First-principles data

## monoclinic CoTeBr (C2/m), free-standing 2D crystal, layer count 5
HSE06 results
computed band gap: 1.42 eV

## monoclinic calcium magnesium sulfide (Ca5MgS6) (C2/m)
SevenNet-l3i5 (machine-learned potential) results
bulk modulus: 58 GPa

## orthorhombic calcium oxide (CaO2) (Immm), (001) surface plane, 9.1 Å thick film
PET-OMat-S (machine-learned potential) results
surface energy: 0.69 J/m2

## LaPdGaAl (R3m), (11-20) surface, 4.2 Å film
MGGAC results
computed band gap: 0.00 eV

## orthorhombic rubidium copper iodide (RbCu2I3) (Pnma), (100) surface plane, 13.9 Å thick film
SCAN+rVV10 results
remark: doubtful: it includes the strain energy of another functional's geometry
surface energy: 0.13 J/m2

## tetragonal intermetallic Co3CuAl4 (110) surface (P4/mmm), 8.0 Å thick film
BEEF-vdW results
remark: doubtful: it includes the strain energy of another functional's geometry
surface energy: 1.98 J/m2

## rhombohedral intermetallic Nb2V3Al (R-3m), neutral antisite Nb on the Al sublattice (Nb_Al), supercell size: 24 atoms, reference: pure elements
MACE-MPA-0 (machine-learned potential) results
formation energy: 1.16 eV

## hexagonal intermetallic Ru2CoNi (11-20) surface (P-6m2), 3.9 Å thick film
PBEsol+SOC results
surface energy: 3.12 J/m2

## tetragonal intermetallic Ir3Ga2Al (110) surface (P4/mmm), 8.5 Å thick film
HSEsol results
work function: 5.23 eV

## La2Ag2SiSn (P3m1), neutral N interstitial, 24-atom cell
PBEsol results
largest shift of a host atom: 0.893 Å

## tetragonal intermetallic V4Mo3Co (P4/mmm), Ta substituting for Mo (Ta_Mo) (8-fold site), 1-in-12 replacement
r²SCAN results
substitution energy: 0.28 eV

## tetragonal intermetallic Ta5Mo4Pt (101) surface (P4/mmm), 12.6 Å thick film
HISS results
remark: doubtful: the cells may differ in a second way, such as a distortion that only some of them made, so their differences needn't come from the stated change
work function: 3.67 eV

## tetragonal hafnium titanium nitride (Hf3Ti2N5) (I4/mmm), (001) surface plane, 11.0 Å thick film
mBEEF results
remark: doubtful: it includes the strain energy of another functional's geometry
surface energy: 1.11 J/m2

## trigonal VSiGe (P3_112)
PBEsol results
volume: 13.4 Å³/atom

## orthorhombic intermetallic Mg3Ga2Al (010) surface (Ibam), 21.3 Å thick film
HSE06 results
remark: doubtful
work function: 3.62 eV

## monoclinic lithium scandium ruthenium oxide (LiSc2RuO6) (P2_1/c), Zr substituting for Sc (Zr_Sc), 1-in-8 replacement
HSE06 results
remark: not the ground state
substitution energy: -0.81 eV